Calculated properties

We ran DFT-r2SCAN on LaAgPb (space group P63mc) and found that its mean Bader charge on lanthanum atoms is 1.49 e, its mean Bader charge on silver atoms is -0.61 e and its mean Bader charge on lead atoms is -0.87 e.

When Na₃U₂NpS₆ (space group C2/m) is calculated with DFT-r2SCAN, the mean Bader charge on sodium atoms is 0.87 e, the mean Bader charge on uranium atoms is 1.91 e, the mean Bader charge on neptunium atoms is 1.84 e and the mean Bader charge on sulfur atoms is -1.38 e.